First-principles data

[LDA] CuY₆Se₃S₂ in C2/m, (010) slab, 17.8 Å thick (remark: doubtful: it includes the strain energy of another functional's geometry): surface energy γ = 1.2 J m-2
[r2SCAN] HfNiAs₂ in P4/nmm, (100) slab, 5.7 Å thick: surface energy γ = 1.3 J m-2
[WC] Pb₅Se₂Te₃ in Immm, (100) slab, 4.4 Å thick (remark: doubtful: it includes the strain energy of another functional's geometry): surface energy γ = 0.3 J m-2
[SevenNet-0 (machine-learned potential)] Mn₂ZrB₂ in I4/mmm, (100) slab, 11.8 Å thick: surface energy γ = 2.7 J m-2
[PBEsol] Cu₂PtCo in I4/mmm, (100) slab, 7.3 Å thick: surface energy γ = 2.1 J m-2
[HSE06] La5Ag4 in C2/m, (010) surface, 6.0 Å film (remark: doubtful: it includes the strain energy of another functional's geometry): surface energy γ = 0.8 J m-2
[EAM (force field)] FeCo2 in C2/m, (110) surface, 10.2 Å film: surface energy γ = 2.1 J m-2
[r2SCAN+rVV10] CrNb₂Ta₂N₅ in I4mm, (110) slab, 6.5 Å thick (remark: not the ground state; doubtful: it includes the strain energy of another functional's geometry): surface energy γ = 1.8 J m-2
[PET-MAD-S 1.6 (machine-learned potential)] Ca2AuBi in Fm-3m, (110) surface, 7.9 Å film: surface energy γ = 0.6 J m-2
[PET-OMat-S (machine-learned potential)] PtIrMg₄Si₂ in P6̄m2, (112̄0) slab, 6.3 Å thick: surface energy γ = 1.1 J m-2
[HSE06] Rh₂Ru in I4/mmm, (001) slab, 17.0 Å thick (remark: doubtful: it includes the strain energy of another functional's geometry): surface energy γ = 2.5 J m-2
[PBEsol] Al₆NbTi in C2/m, (010) slab, 7.6 Å thick: surface energy γ = 2.1 J m-2
[r2SCAN+rVV10] TiNi2Cu in P4/mmm, (110) surface, 8.6 Å film: surface energy γ = 2.1 J m-2
[PET-OMat-S (machine-learned potential)] Co₂TmB₂C in I4/mmm, (100) slab, 6.9 Å thick: surface energy γ = 2.2 J m-2
[HSE12s] CaLaAgTe3 in P21/m, (001) surface, 9.5 Å film (remark: doubtful: it includes the strain energy of another functional's geometry): surface energy γ = 0.2 J m-2
[PBEsol] AlCuPtTi in F4̄3m, (110) slab, 6.5 Å thick: surface energy γ = 1.9 J m-2
[PET-OMat-S (machine-learned potential)] AlIn₂Sb₃ in Cm, (010) slab, 8.6 Å thick: surface energy γ = 0.3 J m-2
[MS2] BeRbCl₃ in Cmc2₁, (010) slab, 13.7 Å thick (remark: doubtful: it includes the strain energy of another functional's geometry): surface energy γ = 0.1 J m-2
[HSE06] IrLaGe in P6₃/mmc, (112̄0) slab, 4.3 Å thick (remark: doubtful: it includes the strain energy of another functional's geometry): surface energy γ = 1.1 J m-2
[LDA] SrMgSe2 in R-3m, (11-20) surface, 10.3 Å film (remark: doubtful: it includes the strain energy of another functional's geometry): surface energy γ = 0.8 J m-2
[vdW-DF2] Cu₂Sr₃Ba in C2/m, (110) slab, 12.5 Å thick (remark: doubtful: it includes the strain energy of another functional's geometry): surface energy γ = 0.4 J m-2
[HSE12] YbCsI₃ in Pnma, (100) slab, 8.6 Å thick (remark: doubtful: it includes the strain energy of another functional's geometry): surface energy γ = 0.2 J m-2
[PET-OMat-S (machine-learned potential)] Ru₆Nb₂B in Fm3̄m, (111) slab, 9.1 Å thick: surface energy γ = 2.3 J m-2
[r2SCAN] InAuHf in Cmcm, (001) slab, 6.8 Å thick: surface energy γ = 1.3 J m-2
[N12] Pt₃Mg₅ in I4/mcm, (101) slab, 9.4 Å thick (remark: doubtful: it includes the strain energy of another functional's geometry): surface energy γ = 1.2 J m-2
[mBEEF] PdRuLa₂ in Fm3̄m, (110) slab, 7.5 Å thick (remark: doubtful: it includes the strain energy of another functional's geometry): surface energy γ = 0.9 J m-2
[HSE06] Ni₆Pd₂Fe in C2/m, (001) slab, 10.8 Å thick (remark: doubtful: it includes the strain energy of another functional's geometry): surface energy γ = 1.4 J m-2
[PBEsol] AlGa₂Pt₂ in P3̄m1, (112̄0) slab, 12.7 Å thick: surface energy γ = 1.3 J m-2
[r2SCAN+SOC] CuRhZrSi₂ in I4̄m2, (100) slab, 7.5 Å thick: surface energy γ = 2.2 J m-2
[HSE06] CoNi in P-3m1, (10-11) surface, 4.1 Å film (remark: doubtful: it includes the strain energy of another functional's geometry): surface energy γ = 2.1 J m-2
[GAM] PbIn₂HgCl₄ in C2/m, (010) slab, 10.8 Å thick (remark: doubtful: it includes the strain energy of another functional's geometry): surface energy γ = 0.2 J m-2
[LDA] Ir₄Mg in I4/m, (110) slab, 17.2 Å thick (remark: doubtful: it includes the strain energy of another functional's geometry): surface energy γ = 4.0 J m-2